According to DFT (r2SCAN), the coincidence interface of NiAl(110) with Ta-terminated WC-type TaN(0001) (matched at 13:20 surface cells, rotated by 16.1°, TaN strained by 1.5% and -0.6%) (remark: not checked against measurements; an idealized interface) has a work of separation on the NiAl side of the interface, with the NiAl interfacial layer left behind of 3.11 J/m2.